[HSE] LiPbTiH6 [#216]: calculated band gap = 0.0 eV